[HSE06 on r2SCAN geometries] InGaZnO₄ quenched into the amorphous state at 270 K ps⁻¹, Zn atom (bonded to 4 O at 1.89 to 2.12 Å), defect-free, quenched sample 4 (remark: such values missed their lab check; a learned potential made the glass): C_Q (e²qQ/h) of ⁶⁷Zn = 27.5 MHz